Calculated properties

With HSE06 on r2SCAN geometries, we obtain for an O atom (bonded to 3 Ga and 1 Zn; 2.14 Å from the defect) at an O vacancy holding one H (charge -1; as H on metal; the missing O was bonded to 3 Ga; nearest metals Ga at 1.5 Å, Ga at 1.7 Å, Ga at 1.9 Å, Ga at 3.3 Å and Ga at 3.5 Å) in a-Ga-Zn-O (cation ratio Ga:Zn = 5:1) (remark: such values missed their lab check; a learned potential made the glass; metals trap two of the electrons, and in HSE06 such forms are almost never as stable as charge +1) a ¹⁷O quadrupole coupling constant (C_Q) of -2.37 MHz.
With ωB97X-D3(BJ), we obtain for gaseous CuCp2⁺ (singlet, rearranged, cation of: bis(cyclopentadienyl)copper) a smallest Cu–C separation of 2.129 angstrom.
Calculations on gaseous TaBr2⁺ (triplet, cation of: tantalum dibromide) with ωB97X-D3(BJ) yield a Ta partial atomic charge (Hirshfeld) of 0.81 e, a Hirshfeld net atomic charge on each bromine of 0.10 e, a Hirshfeld spin density on Ta of 1.93 and a Hirshfeld spin population on each Br atom of 0.03.
Calculations on the etch step (*N)(*O)2Si(NH2) + HF(g) + H2O(g) → (*N)(*O)2SiF + H2O(g) + NH3(g) (HF replacing NH2, with H2O as the proton's relay) on amorphous Si2N2O with 1.7 × 10¹⁴ NH2/cm², 3.4 × 10¹⁴ OH/cm² and 3.4 × 10¹⁴ NH/cm² (1.18 nm² slab cell, reaction at the Si with starting bonds of 1.63 and 1.64 Å to O and 1.71 and 1.72 Å to N, of which the 1.71 Å one is cleaved) with r2SCAN+rVV10 (remark: not checked against measurements; its edge-sharing tetrahedra may be unusually reactive; one patch of a glass that a learned potential made; one site of one small amorphous model; the surface is metastable, as it has a lower form) yield a reaction energy from separated reactants to separated products of -0.91 eV, an adsorbed product complex energy with respect to the isolated reactants of -2.17 eV and a ΔE_des for removal of both gas-phase products of 1.25 eV.